Calculated properties

mBEEF run on RuTa, slab model of the (010) surface, ≈10 Å thick, Ru → Co substitution at the outermost Ru sites finished: magnetic moment per atom = 0.36 μB/atom
MACE-MPA-0 (machine-learned potential) run on Au2Ni3Sn2 (space group R-3m) finished: bulk modulus B0 = 126 GPa
rVV10 run on CsCl-type FeCo, Cd(Fe), 1-in-16 replacement finished: density of states N(E) averaged over approximately EF ± 0.4 eV = 0.809 states/eV per atom, spin polarization near the Fermi level = -60.59 %, total spin moment per cell = 68.02 Bohr magnetons, largest local magnetic moment (spin contribution) = 2.768 Bohr magnetons
HSE12 run on Ru3TaGe2 (110) (space group P4/mmm, no. 123), 8.5 Å thick film finished: work function Φ = 4.59 eV
r2SCAN run on Sn2Pd3Mg2 (11-20) (space group R3m, no. 160), 4.5 Å thick film finished: density of states N(E) averaged over approximately EF ± 0.2 eV = 0.431 states/eV per atom
PBEsol run on Al2Ga5P5As2 (space group Cm, no. 8), V(P) (q = 0) (site 1 of 5), 28-atom supercell, referenced to the pure elements finished: energy of formation = 3.27 eV
r2SCAN+D3(BJ) run on SnRuVTi (110) (space group F-43m, no. 216), 8.9 Å thick film finished: surface energy γ = 2.38 J/m2
HSE06 run on AuPt2, slab model of the (0001) surface, ~14 Å slab cut parallel to {111} of the cubic parent structure, with Ir occupying the outermost Pt sites finished: density of states N(E) averaged over approximately EF ± 0.2 eV = 0.946 states/eV per atom
PBEsol run on RuIn2 (space group P4/mmm), neutral In vacancy, 24-atom cell, In-rich finished: energy of formation = 2.22 eV
MACE-MPA-0 (machine-learned potential) run on Ag3ScAs2O8 (space group C2/m, no. 12), S(O) (site 1 of 3), 1-in-16 replacement finished: substitutional energy = 2.76 eV
PBEsol run on ZnSe, Sc(Zn), 1-in-16 replacement (remark: doubtful: the moment doesn't fit the electron count, so bands are partly filled on this k-mesh) finished: calculated largest Eg near the Fermi energy = 1.358 eV, calculated occupied-unoccupied gap = 0.000 eV; vs experiment: undoped ZnSe (F-43m): band gap 2.69 eV
r2SCAN run on CuAl5 (space group P4/mmm), (101) surface, 5.4 Å film finished: work function Φ = 4.23 eV
WC run on In6P2As3Sb (space group P2/m, no. 10), V(As) (q = 0) (site 1 of 2), supercell of 24 atoms finished: density of states N(E) averaged over approximately EF ± 0.4 eV = 0.407 states/eV per atom
r2SCAN run on Ga2CuTe4, slab model of the (101) surface, about 10 Å thick, orientation given in the ordered crystal's axes, with selenium in place of the outermost tellurium finished: work function Φ = 5.57 eV
r2SCAN run on LiLa2MoO6 (space group P21/c), N substituting for O (site 2 of 3), 1 in 24 finished: total spin moment per cell = 3 Bohr magnetons, largest local magnetic moment (spin contribution) = 0.551 Bohr magnetons
MACE-MPA-0 (machine-learned potential) run on Sn2InZr (space group P4/mmm, no. 123) finished: C44 = 14.84 GPa, Poisson's ratio (Hill) = 0.345, polycrystalline P-wave velocity = 3.767 km/s, transverse elastic wave velocity in the polycrystal = 1.833 km/s, θD^el = 212.8 K